First-principles data

Compound  Space group  System  Functional  Remark  Result  experiment
Mg₃ZnSe₄  #221  -  optB88-vdW  doubtful  density of states within about 0.4 eV of the Fermi energy 0.067 states/eV per atom  -
Sc₃AlN₄(100) slab  #139  8.8 Å film  DFT-r2SCAN  doubtful: it includes the strain energy of another functional's geometry  surface energy σ 1.20 J/m²  -
GeSiO₄(100) slab  #65  15.3 Å film  DFT-PBEsol  -  ionisation energy 7.97 eV  -
PdCu₃  #166  under -1% of biaxial strain in the (111) plane  WC  -  density of states within about 0.4 eV of the Fermi energy 0.369 states/eV per atom  -
BiSb5Se2Te7  Cm  -  HSE06@PBE  -  calculated min. direct gap 0.401 eV  -
LiRh₂Si₂  #127  Sb_Si, 1 in 12  DFT-r2SCAN  -  energy of substitution 2.00 eV  -
TiVO₄  #119  -  DFT-PBEsol  doubtful: it includes the strain energy of another functional's geometry  formation energy from the elements -2.84 eV atom⁻¹  -
GaAlSb₂(010) slab  #8  11.2 Å film  DFT (LDA)  -  calculated band-gap energy 0.00 eV  -
BiSbIBr₅  -  sheet  DFT-PBEsol  -  formation energy from the elements -0.80 eV atom⁻¹  -
Pt₂GeSi  #99  -  DFT-PBE  -  calculated band-gap energy 0.00 eV  -
pyrochlore Cd₂Sb₂O₇  -  v_Sb×, 44-atom cell  PBEsol+D3(BJ)  -  net μ_spin per cell 5 μB; largest single-site spin moment (m_max) 0.882 μB  -
Sn2SSe3  Cm  sheet, 3 layers  HSE06@PBE  doubtful  ionisation energy 6.34 eV  -
TaNb₂CN₂(010) slab  #44  6.6 Å film  DFT-PBEsol  doubtful: it includes the strain energy of another functional's geometry  surface energy σ 1.91 J/m²  -
YCdInO₄  #160  v_In×, 28-atom cell  DFT (LDA)  -  largest single-site spin moment (m_max) 0.430 μB  -
AgGaSeTe(112̄0) slab  #156  3.8 Å film  PBE+D3(BJ)  -  ionisation energy 5.66 eV  -
Mg₃P₂(111) slab  #224  3.5 Å film  DFT-PBEsol  -  surface energy σ 0.60 J/m²  -
SnPbGe₂(112̄0) slab  #156  6.7 Å film  PBE+D3(BJ)  -  WF 4.68 eV  -
zinc-blende CdS  -  -  DFT (LDA)  -  directionally averaged hole effective mass (harmonic mean) 0.233 m₀; frequency of the highest optical mode at Γ in the computed cell 302.1 cm^-1  CdS (P63mc): hole mass 0.8 m_e (density-of-states)
InGaSSe  #160  -  PBE+D3(BJ)  -  volume 25.1 Å³/atom  -
hexagonal Na₃Bi(0001) slab  #194  19.3 Å film  DFT-HSE06  -  E_vac − E_CBM 2.72 eV  -
MgCdSTe  #25  -  PET-OMAD-S (machine-learned potential)  -  volume 28.3 Å³/atom  -
alpha-Co(0001) slab  -  10.1 Å film  DFT-r2SCAN  -  net magnetization 1.82 μ_B/atom  -
MgHg₂S₂Se(112̄0) slab  #156  4.3 Å film  DFT-PBE  -  mean nearest-neighbour (NN) spacing 2.422 Å; geometric slab thickness excluding atomic radii 2.922 Å; minimum nearest-neighbour distance 2.362 Å  -
Ga3PAs2  Imm2  -  DFT-HSE06  -  calculated band-gap energy 1.53 eV  -
LaBiOSe₂(100) slab  #129  8.2 Å film  PBE+D3  -  E_vac − E_CBM 4.13 eV  -
Sc₄InN₅(100) slab  #12  13.8 Å film  DFT-PBEsol  -  surface energy σ 3.32 J/m²  -
wurtzite ZnTe  P63mc  (11-20) surface, 12.8 Å film  PET-OMat-S+D3(BJ) (machine-learned potential)  -  surface energy σ 0.42 J/m²  ZnTe (F-43m): surface energy 0.56 J/m² ((110) face, fracture energy, fracture experiments)
cinnabar HgTe  P3121  -  DFT-PBE  -  unit-cell parameter a 4.739 Å; c lattice constant 10.42 Å  -
HgGeSe₂(100) slab  #31  5.9 Å film  DFT-PBEsol  -  WF 5.42 eV  -
YSeH(112̄0) slab  #187  9.5 Å film  DFT-PBEsol  -  geometric slab thickness excluding atomic radii 7.902 Å; minimum nearest-neighbour distance 2.043 Å  -
Ti₃N₂O₃  #63  Liᵢ×, 48-atom cell  DFT-PBEsol  -  calculated maximum gap around the Fermi energy 1.627 eV; calculated E_LUMO − E_HOMO 0.000 eV  -
RbLi₂CaSe₄  #8  -  DFT (LDA)  doubtful  density of states within about 0.4 eV of the Fermi energy 0.204 states/eV per atom  -